DFT results

Task: estimate the r²SCAN+rVV10 with independent particles and HSE06's gap result for LaAlS3 (space group Pnma) (gap: HSE06, wavelength: 589, thickness: 500).
Answer: spread in the absorption edge across light polarizations 0.05 eV, optical absorption coefficient α at 589 nm 0.16 per μm, photovoltaic efficiency limit for an absorber thickness of 500 nm 7.9 % and ion-clamped dielectric constant within the independent-particle approximation (IPA) 7.13

Task: estimate the r²SCAN with independent particles and HSE06's gap result for Ga₂InTe₃ (space group C2/m) (gap: HSE06, wavelength: 589, thickness: 500).
Answer: spread in the absorption edge across light polarizations 0.49 eV, optical absorption coefficient α at 589 nm 4.49 per μm, photovoltaic efficiency limit for an absorber thickness of 500 nm 25.8 % and ion-clamped dielectric constant within the independent-particle approximation (IPA) 8.97

Task: estimate the r²SCAN+rVV10 with independent particles and G0W0's gap result for alacranite (As8S9) (space group P2/c) (gap: G0W0, wavelength: 589, thickness: 500).
Answer: spread in the absorption edge across light polarizations 0.22 eV, optical absorption coefficient α at 589 nm 0.00 per μm, photovoltaic efficiency limit for an absorber thickness of 500 nm 4.2 %, ion-clamped dielectric constant within the independent-particle approximation (IPA) 6.46 and Abbe number (νd) 11.4

Task: estimate the r²SCAN with independent particles and HSE06's gap result for La₈PbSrSi₆O₂₆ (space group P3) (gap: HSE06, wavelength: 589, thickness: 500).
Answer: spread in the absorption edge across light polarizations 0.01 eV, optical absorption coefficient α at 589 nm 0.00 per μm, photovoltaic efficiency limit for an absorber thickness of 500 nm 0.0 %, ion-clamped dielectric constant within the independent-particle approximation (IPA) 3.45 and Abbe number (νd) 48.3